First-principles data

tetragonal intermetallic Zr2CrAg in P4/n, no. 85; r²SCAN; ΔHf: 0.03 eV atom⁻¹
hexagonal actinium silver scandium oxide (AcAg3Sc2O6) in P6_3/mcm, no. 193; r²SCAN; ΔHf: -2.38 eV atom⁻¹
orthorhombic cesium copper iron selenide (CsCuFe2Se4) in Pma2, no. 28; r²SCAN; ΔHf: -0.67 eV atom⁻¹
monoclinic As2 S2 Te1 in P2_1/c, no. 14; r²SCAN+rVV10; ΔHf: -0.12 eV atom⁻¹
orthorhombic intermetallic CaGa in Cmcm, no. 63, no spin; r²SCAN; ΔHf: -0.54 eV atom⁻¹
orthorhombic C1 Si1 Ti3 in Cmcm, no. 63; r²SCAN; ΔHf: -0.87 eV atom⁻¹
trigonal In2 Sb1 Te2 in P-3m1, no. 164; r²SCAN+rVV10; ΔHf: -0.35 eV atom⁻¹
monoclinic lutetium titanium oxide (Lu2TiO5) in P2_1/c, no. 14, no spin; r²SCAN; ΔHf: -3.66 eV atom⁻¹
triclinic Co1 Mn1 Na1 Rb1 Se3 in P-1, no. 2; r²SCAN; ΔHf: -0.96 eV atom⁻¹
tetragonal intermetallic Hf3Co4Ru2Sn3 in I4/mmm, no. 139; r²SCAN; ΔHf: -0.47 eV atom⁻¹
orthorhombic beryllium chromium nitride (BeCr2N3) in Cmc2_1, no. 36; GGA-PBEsol; ΔHf: -0.60 eV atom⁻¹
monoclinic strontium iron ruthenium oxide (Sr2FeRuO6) in C2/m, no. 12; r²SCAN+U; ΔHf: -2.29 eV atom⁻¹
Ba3N2 in C2/m; r²SCAN; ΔHf: -0.59 eV atom⁻¹; vs lab value: Ba3N2 (phase not stated): formation enthalpy -363 kJ/mol (298 K)
rhombohedral aluminum germanide (Al6Ge) in R-3m, no. 166; r²SCAN; ΔHf: 0.09 eV atom⁻¹
trigonal strontium cadmium oxide (SrCd2O3) in P-3m1, no. 164; r²SCAN; ΔHf: -1.81 eV atom⁻¹
cubic barium bismuth bromide (Ba21Bi8Br18) in Fm-3m, no. 225; r²SCAN; ΔHf: -1.96 eV atom⁻¹
Ba2ScCrN4 in P-1; r²SCAN; ΔHf: -1.21 eV atom⁻¹
triclinic vanadium platinum antimonide (VPt2Sb3) in P1, no. 1; r²SCAN+rVV10; ΔHf: -0.42 eV atom⁻¹
orthorhombic Bi2 C1 Mg5 in Pnma, no. 62; r²SCAN+rVV10; ΔHf: -0.14 eV atom⁻¹
tetragonal platinum tin oxide (PtSnO) in P4_2/mmc, no. 131; r²SCAN+rVV10; ΔHf: -0.87 eV atom⁻¹
monoclinic Nb1 P1 Se1 Te3 in C2/c, no. 15; r²SCAN+rVV10; ΔHf: -0.35 eV atom⁻¹
rhombohedral lithium copper nickel oxide (LiCuNi3O8) in R-3m, no. 166; r²SCAN+U; ΔHf: -0.91 eV atom⁻¹
monoclinic magnesium titanium selenide (Mg3TiSe5) in P2_1/m, no. 11; r²SCAN+rVV10; ΔHf: -1.38 eV atom⁻¹
tetragonal ordered CuSn1.5Si0.5N2 in P-42_1m, no. 113; r²SCAN+rVV10; ΔHf: -0.21 eV atom⁻¹